Calculated properties

Within scalar-relativistic Hartree-Fock, an isolated system of one neutral magnesium atom and one neutral calcium atom (most stable electronic state found, E = 0 for the dissociated atoms) (remark: not checked against measurements) is found to have a pair interaction energy at an interatomic distance of 2.6 Å of 1.538 eV, a pair interaction energy at an interatomic distance of 2.8 Å of 1.090 eV, a pair interaction energy at an interatomic distance of 3 Å of 0.646 eV, a pair interaction energy at an interatomic distance of 3.25 Å of 0.331 eV and a pair interaction energy at an interatomic distance of 3.5 Å of 0.175 eV.
Within scalar-relativistic r²SCAN, an isolated system of one neutral cadmium atom and one neutral xenon atom (most stable electronic state found, E = 0 for the dissociated atoms) (remark: not checked against measurements) is found to have a pair interaction energy at an interatomic distance of 3.75 Å of 0.025 eV.
an isolated pair of neutral He and Sn atoms (lowest electronic state found, relative to the separate atoms) was studied in scalar-relativistic r²SCAN (remark: not checked against measurements), where its pair interaction energy at an interatomic distance of 2.4 Å equals 0.084 eV and its pair interaction energy at an interatomic distance of 2.6 Å equals 0.036 eV.
Within scalar-relativistic LDA, an isolated system of one neutral boron atom and one neutral zinc atom (most stable electronic state found, E = 0 for the dissociated atoms) (remark: not checked against measurements) is found to have a pair interaction energy at an interatomic distance of 1.4 Å of 3.451 eV, a pair interaction energy at an interatomic distance of 1.5 Å of 1.782 eV, a pair interaction energy at an interatomic distance of 1.6 Å of 0.571 eV, a pair interaction energy at an interatomic distance of 1.8 Å of -0.656 eV and a pair interaction energy at an interatomic distance of 2 Å of -1.029 eV.
an isolated system of one neutral tantalum atom and one neutral platinum atom (most stable electronic state found, E = 0 for the dissociated atoms) was studied in scalar-relativistic ωB97M-V (remark: not checked against measurements; lacks spin-orbit coupling, which matters here), where its pair interaction energy at an interatomic distance of 1.8 Å equals 0.935 eV and its pair interaction energy at an interatomic distance of 2 Å equals -2.826 eV.
Within scalar-relativistic ωB97M-V, an isolated system of one neutral zirconium atom and one neutral xenon atom (most stable electronic state found, E = 0 for the dissociated atoms) (remark: not checked against measurements) is found to have a pair interaction energy at an interatomic distance of 0.35 Å of 8383.7 eV, a pair interaction energy at an interatomic distance of 0.4 Å of 5753.6 eV, a pair interaction energy at an interatomic distance of 0.45 Å of 4131.0 eV, a pair interaction energy at an interatomic distance of 0.5 Å of 3076.9 eV, a pair interaction energy at an interatomic distance of 0.6 Å of 1781.8 eV and a pair interaction energy at an interatomic distance of 0.7 Å of 1045.2 eV.
Within scalar-relativistic PBE0, an isolated system of one neutral chromium atom and one neutral zinc atom (most stable electronic state found, E = 0 for the dissociated atoms) (remark: not checked against measurements) is found to have a pair interaction energy at an interatomic distance of 0.6 Å of 624.7 eV, a pair interaction energy at an interatomic distance of 0.7 Å of 358.3 eV, a pair interaction energy at an interatomic distance of 0.8 Å of 218.9 eV, a pair interaction energy at an interatomic distance of 0.9 Å of 138.2 eV, a pair interaction energy at an interatomic distance of 1 Å of 88.92 eV and a pair interaction energy at an interatomic distance of 1.1 Å of 57.92 eV.
an isolated system of one neutral manganese atom and one neutral cobalt atom (most stable electronic state found, E = 0 for the dissociated atoms) was studied in scalar-relativistic Hartree-Fock (remark: not checked against measurements), where its pair interaction energy at an interatomic distance of 0.6 Å equals 568.0 eV, its pair interaction energy at an interatomic distance of 0.7 Å equals 310.7 eV, its pair interaction energy at an interatomic distance of 0.8 Å equals 181.9 eV, its pair interaction energy at an interatomic distance of 0.9 Å equals 111.1 eV, its pair interaction energy at an interatomic distance of 1 Å equals 69.64 eV and its pair interaction energy at an interatomic distance of 1.1 Å equals 45.79 eV.
Within scalar-relativistic Hartree-Fock, an isolated system of one neutral chromium atom and one neutral lanthanum atom (most stable electronic state found, E = 0 for the dissociated atoms) (remark: not checked against measurements) is found to have a pair interaction energy at an interatomic distance of 0.3 Å of 8398.5 eV, a pair interaction energy at an interatomic distance of 0.35 Å of 5677.6 eV, a pair interaction energy at an interatomic distance of 0.4 Å of 3995.0 eV, a pair interaction energy at an interatomic distance of 0.45 Å of 2858.7 eV, a pair interaction energy at an interatomic distance of 0.5 Å of 2045.0 eV and a pair interaction energy at an interatomic distance of 0.6 Å of 1102.5 eV.
an isolated pair of neutral Cu atoms (lowest electronic state found, relative to the separate atoms) was studied in scalar-relativistic CCSD(T) (remark: not checked against measurements), where its pair interaction energy at an interatomic distance of 1.8 Å equals -0.589 eV and its pair interaction energy at an interatomic distance of 2 Å equals -1.766 eV.
an isolated pair of neutral V and La atoms (lowest electronic state found, relative to the separate atoms) was studied in scalar-relativistic MP2 (remark: not checked against measurements; far from CCSD(T), as second order isn't enough), where its pair interaction energy at an interatomic distance of 1.4 Å equals 21.71 eV, its pair interaction energy at an interatomic distance of 1.5 Å equals 11.50 eV and its pair interaction energy at an interatomic distance of 1.6 Å equals 4.803 eV.
Within scalar-relativistic ωB97M-V, an isolated pair of neutral Cl and Pd atoms (lowest electronic state found, relative to the separate atoms) (remark: not checked against measurements) is found to have a pair interaction energy at an interatomic distance of 0.6 Å of 815.6 eV, a pair interaction energy at an interatomic distance of 0.7 Å of 493.7 eV, a pair interaction energy at an interatomic distance of 0.8 Å of 293.7 eV, a pair interaction energy at an interatomic distance of 0.9 Å of 174.8 eV, a pair interaction energy at an interatomic distance of 1 Å of 106.4 eV and a pair interaction energy at an interatomic distance of 1.1 Å of 66.30 eV.
Within scalar-relativistic PBE0, an isolated system of one neutral aluminum atom and one neutral technetium atom (most stable electronic state found, E = 0 for the dissociated atoms) (remark: not checked against measurements) is found to have a pair interaction energy at an interatomic distance of 0.2 Å of 10256.7 eV, a pair interaction energy at an interatomic distance of 0.25 Å of 6288.5 eV, a pair interaction energy at an interatomic distance of 0.3 Å of 4104.8 eV, a pair interaction energy at an interatomic distance of 0.35 Å of 2835.0 eV, a pair interaction energy at an interatomic distance of 0.4 Å of 2041.6 eV and a pair interaction energy at an interatomic distance of 0.45 Å of 1482.3 eV.
Within scalar-relativistic r²SCAN, an isolated system of one neutral yttrium atom and one neutral lutetium atom (most stable electronic state found, E = 0 for the dissociated atoms) (remark: not checked against measurements) is found to have a pair interaction energy at an interatomic distance of 0.8 Å of 565.0 eV, a pair interaction energy at an interatomic distance of 0.9 Å of 347.6 eV, a pair interaction energy at an interatomic distance of 1 Å of 217.0 eV, a pair interaction energy at an interatomic distance of 1.1 Å of 137.8 eV, a pair interaction energy at an interatomic distance of 1.2 Å of 89.35 eV and a pair interaction energy at an interatomic distance of 1.3 Å of 58.13 eV.
an isolated system of one neutral sulfur atom and one neutral iridium atom (most stable electronic state found, E = 0 for the dissociated atoms) was studied in scalar-relativistic ωB97M-V (remark: not checked against measurements), where its pair interaction energy at an interatomic distance of 0.3 Å equals 7221.7 eV, its pair interaction energy at an interatomic distance of 0.35 Å equals 4842.5 eV, its pair interaction energy at an interatomic distance of 0.4 Å equals 3356.3 eV, its pair interaction energy at an interatomic distance of 0.45 Å equals 2371.2 eV, its pair interaction energy at an interatomic distance of 0.5 Å equals 1707.4 eV and its pair interaction energy at an interatomic distance of 0.6 Å equals 943.6 eV.
Within scalar-relativistic r²SCAN, an isolated system of two neutral argon atoms (most stable electronic state found, E = 0 for the dissociated atoms) (remark: this method missed its lab check on noble gases' repulsion below 80 eV) is found to have a pair interaction energy at an interatomic distance of 1.6 Å of 15.48 eV, a pair interaction energy at an interatomic distance of 1.8 Å of 8.481 eV, a pair interaction energy at an interatomic distance of 2 Å of 4.469 eV, a pair interaction energy at an interatomic distance of 2.2 Å of 2.277 eV, a pair interaction energy at an interatomic distance of 2.4 Å of 1.122 eV and a pair interaction energy at an interatomic distance of 2.6 Å of 0.532 eV.
Within scalar-relativistic ωB97M-V, an isolated system of one neutral chlorine atom and one neutral tungsten atom (most stable electronic state found, E = 0 for the dissociated atoms) (remark: not checked against measurements) is found to have a pair interaction energy at an interatomic distance of 0.7 Å of 555.4 eV, a pair interaction energy at an interatomic distance of 0.8 Å of 339.4 eV and a pair interaction energy at an interatomic distance of 0.9 Å of 209.6 eV.
Within scalar-relativistic PBE0, an isolated system of one neutral iron atom and one neutral bismuth atom (most stable electronic state found, E = 0 for the dissociated atoms) (remark: not checked against measurements; lacks spin-orbit coupling, which matters here) is found to have a pair interaction energy at an interatomic distance of 1.6 Å of 14.80 eV, a pair interaction energy at an interatomic distance of 1.8 Å of 5.246 eV, a pair interaction energy at an interatomic distance of 2 Å of 1.057 eV, a pair interaction energy at an interatomic distance of 2.2 Å of -0.658 eV and a pair interaction energy at an interatomic distance of 2.4 Å of -1.165 eV.
Within scalar-relativistic PBE0, an isolated pair of neutral H and Ca atoms (lowest electronic state found, relative to the separate atoms) (remark: not checked against measurements) is found to have a pair interaction energy at an interatomic distance of 1.2 Å of 2.673 eV, a pair interaction energy at an interatomic distance of 1.3 Å of 1.163 eV, a pair interaction energy at an interatomic distance of 1.4 Å of 0.064 eV and a pair interaction energy at an interatomic distance of 1.5 Å of -0.719 eV.
Within scalar-relativistic PBE0, an isolated system of one neutral argon atom and one neutral germanium atom (most stable electronic state found, E = 0 for the dissociated atoms) (remark: not checked against measurements) is found to have a pair interaction energy at an interatomic distance of 0.2 Å of 10728.4 eV, a pair interaction energy at an interatomic distance of 0.25 Å of 6580.1 eV, a pair interaction energy at an interatomic distance of 0.3 Å of 4249.2 eV, a pair interaction energy at an interatomic distance of 0.35 Å of 2890.3 eV, a pair interaction energy at an interatomic distance of 0.4 Å of 2060.8 eV and a pair interaction energy at an interatomic distance of 0.45 Å of 1520.0 eV.
an isolated pair of neutral Xe and Re atoms (lowest electronic state found, relative to the separate atoms) was studied in scalar-relativistic MP2 (remark: not checked against measurements), where its pair interaction energy at an interatomic distance of 0.5 Å equals 4298.3 eV, its pair interaction energy at an interatomic distance of 0.6 Å equals 2384.0 eV, its pair interaction energy at an interatomic distance of 0.7 Å equals 1379.2 eV, its pair interaction energy at an interatomic distance of 0.8 Å equals 823.2 eV, its pair interaction energy at an interatomic distance of 0.9 Å equals 514.1 eV and its pair interaction energy at an interatomic distance of 1 Å equals 330.9 eV.
an isolated pair of neutral Sc and Ga atoms (lowest electronic state found, relative to the separate atoms) was studied in scalar-relativistic PBE0 (remark: not checked against measurements), where its pair interaction energy at an interatomic distance of 0.2 Å equals 11853.9 eV, its pair interaction energy at an interatomic distance of 0.25 Å equals 7211.0 eV, its pair interaction energy at an interatomic distance of 0.3 Å equals 4657.7 eV, its pair interaction energy at an interatomic distance of 0.35 Å equals 3180.3 eV, its pair interaction energy at an interatomic distance of 0.4 Å equals 2273.4 eV and its pair interaction energy at an interatomic distance of 0.45 Å equals 1642.6 eV.
an isolated system of one neutral neon atom and one neutral rhodium atom (most stable electronic state found, E = 0 for the dissociated atoms) was studied in scalar-relativistic r²SCAN (remark: not checked against measurements), where its pair interaction energy at an interatomic distance of 1.1 Å equals 45.10 eV, its pair interaction energy at an interatomic distance of 1.2 Å equals 28.69 eV, its pair interaction energy at an interatomic distance of 1.3 Å equals 18.24 eV, its pair interaction energy at an interatomic distance of 1.4 Å equals 11.55 eV, its pair interaction energy at an interatomic distance of 1.5 Å equals 7.364 eV and its pair interaction energy at an interatomic distance of 1.6 Å equals 4.681 eV.
an isolated system of one neutral gallium atom and one neutral zirconium atom (most stable electronic state found, E = 0 for the dissociated atoms) was studied in scalar-relativistic LDA (remark: not checked against measurements), where its pair interaction energy at an interatomic distance of 2.2 Å equals -1.842 eV and its pair interaction energy at an interatomic distance of 2.4 Å equals -2.522 eV.